Calculated properties

DFT-r2SCAN gives Ti2Pt2SiGe [P-4m2] an a of 4.175 Å and a lattice parameter c of 5.912 Å.